Simulation summary

Q: What does BEEF-vdW give for P9Se4S2 [P-1] (remark: doubtful: it includes the strain energy of another functional's geometry)?
A: The ΔH_f is 0.1 eV atom⁻¹.

Task: estimate the rev-vdW-DF2 result for NOFCl2 [#14].
Answer: ΔH_f -0.1 eV atom⁻¹

Task: estimate the DFT-r2SCAN result for AlGeTe3 [#162] (remark: doubtful: it includes the strain energy of another functional's geometry).
Answer: ΔH_f -0.3 eV atom⁻¹

Task: estimate the DFT-r2SCAN result for Sc3CuAu [#10].
Answer: ΔH_f -0.4 eV atom⁻¹

Task: estimate the DFT-PBEsol result for Sc4BAs2 [#139].
Answer: ΔH_f -0.9 eV atom⁻¹

Task: estimate the DFT-PBEsol result for ZnN2 [C2/m].
Answer: ΔH_f 0.3 eV atom⁻¹

Task: estimate the DFT (LDA) result for Mo4Mn5CrNi2 [#12].
Answer: ΔH_f -0.1 eV atom⁻¹

Q: What does DFT-PBEsol give for FrK2NbO4 [#121]?
A: The ΔH_f is -2.2 eV atom⁻¹.

Q: What does DFT-r2SCAN give for CdLa2MnO6 [R3] (R3 order with 57% unlike pairs)?
A: The ΔH_f is -2.7 eV atom⁻¹.

Q: What does DFT (LDA) give for ScZr8 [#191] (remark: doubtful: it includes the strain energy of another functional's geometry)?
A: The ΔH_f is 0.0 eV atom⁻¹.

Task: estimate the N12 result for BaSrTl4O4 [P2/m] (remark: doubtful: it includes the strain energy of another functional's geometry).
Answer: ΔH_f -1.4 eV atom⁻¹

Task: estimate the PET-OMat-S (machine-learned potential) result for In2AlGaP2As2 [#46].
Answer: ΔH_f -0.3 eV atom⁻¹

Task: estimate the DFT-PBEsol result for Ru3Cu2Co7 [#156].
Answer: ΔH_f 0.1 eV atom⁻¹

Task: estimate the PET-OMat-S (machine-learned potential) result for LiSbSe2 [#166].
Answer: ΔH_f -0.6 eV atom⁻¹

Task: estimate the rev-vdW-DF2 result for CaPS3 [#148].
Answer: ΔH_f -1.1 eV atom⁻¹

Q: What does rev-vdW-DF2 give for Ca2N [R-3m]?
A: The ΔH_f is -0.9 eV atom⁻¹.